orthorhombic AgCuS(110)/cubic Si(110) interface, fit 2
functional: r2SCAN+rVV10 with HSE06 band edges
valence band offset Ev(AgCuS) − Ev(Si): -0.0941 eV
conduction band offset Ec(AgCuS) − Ec(Si): -0.0811 eV

orthorhombic ThS2(100)/cubic GeTe(100) interface
functional: r2SCAN+rVV10 with HSE06 band edges
valence band offset Ev(ThS2) − Ev(GeTe): -1.83 eV
conduction band offset Ec(ThS2) − Ec(GeTe): -0.462 eV

orthorhombic YFeO3(100)/cubic CeO2(110) interface
functional: r2SCAN+rVV10 with HSE06 band edges
valence band offset Ev(YFeO3) − Ev(CeO2): -0.373 eV
conduction band offset Ec(YFeO3) − Ec(CeO2): -0.220 eV

orthorhombic ZnCl2(010)/cubic Ge(100) interface
functional: r2SCAN+rVV10 with HSE06 band edges
valence band offset Ev(ZnCl2) − Ev(Ge): -3.74 eV
conduction band offset Ec(ZnCl2) − Ec(Ge): 1.16 eV

rhombohedral KLaO2(10-14)/cubic ZnS(100) interface
functional: r2SCAN+rVV10 with HSE06 band edges
valence band offset Ev(KLaO2) − Ev(ZnS): -0.968 eV
conduction band offset Ec(KLaO2) − Ec(ZnS): 0.758 eV

orthorhombic LaAsTe(101)/cubic NaBr(100) interface
functional: r2SCAN+rVV10 with HSE06 band edges
valence band offset Ev(LaAsTe) − Ev(NaBr): 3.16 eV
conduction band offset Ec(LaAsTe) − Ec(NaBr): -1.72 eV

trigonal SnS2(0001)/triclinic Te3SeO8(001) interface
functional: r2SCAN+rVV10 with HSE06 band edges
valence band offset Ev(SnS2) − Ev(Te3SeO8): -0.474 eV
conduction band offset Ec(SnS2) − Ec(Te3SeO8): -2.11 eV

cubic LiCl(100)/orthorhombic Si2CN4(100) interface
functional: r2SCAN+rVV10 with HSE06 band edges
valence band offset Ev(LiCl) − Ev(Si2CN4): -1.32 eV
conduction band offset Ec(LiCl) − Ec(Si2CN4): 0.808 eV

orthorhombic Rh2O3(100)/monoclinic TaON(100) interface
functional: r2SCAN+rVV10 with HSE06 band edges
valence band offset Ev(Rh2O3) − Ev(TaON): -0.345 eV
conduction band offset Ec(Rh2O3) − Ec(TaON): -0.860 eV

hexagonal Sc2O2S(0001)/orthorhombic ScAlN2(100) [wurtzite (11-20)] interface
functional: r2SCAN+rVV10 with HSE06 band edges
valence band offset Ev(Sc2O2S) − Ev(ScAlN2): 0.277 eV
conduction band offset Ec(Sc2O2S) − Ec(ScAlN2): -0.689 eV

tetragonal PrSF(001)/tetragonal CuInSe2(110) interface
functional: r2SCAN+rVV10 with HSE06 band edges
remark: 4f levels left out
valence band offset Ev(PrSF) − Ev(CuInSe2): -1.62 eV
conduction band offset Ec(PrSF) − Ec(CuInSe2): -0.285 eV

orthorhombic BaCu2S2(001)/cubic Si(100) interface, fit 2
functional: r2SCAN+rVV10 with HSE06 band edges
valence band offset Ev(BaCu2S2) − Ev(Si): -0.554 eV
conduction band offset Ec(BaCu2S2) − Ec(Si): 0.362 eV